Crystal; Space group; Functional; Result
Ca15Cu16MgO32; I4/mmm; r²SCAN+U; net spin moment 0.00 μB/atom
trigonal BiSiTe3; P-31m, No. 162; r²SCAN+D4; average volume per atom 34.1 Å3/atom